rev-vdW-DF2 run on dissociation of adsorbed CH3NHC into adsorbed CH2NHC and H on Ru(10-11) finished: d(C–H) at the transition state for the bond being cleaved = 1.57 Å, modulus of the imaginary harmonic frequency of the transition structure on a rigid slab = 909 cm-1, q_Bader(ads) at the TS = -0.53 e, ZPE correction to Ea,fwd = -0.19 eV
rev-vdW-DF2 run on the reaction Mo((CH3)3CN)2Cl2* → Mo(CH3C(CH2)(CH3)N)((CH3)3CN)Cl2* + H* on Mo(110) (remark: it probably has a faster way to split) finished: d(C–H) at the transition state for the bond being cleaved = 1.44 Å, modulus of the imaginary harmonic frequency of the transition structure on a rigid slab = 1137 cm-1, q_Bader(ads) at the TS = -2.10 e, ZPE correction to Ea,fwd = -0.19 eV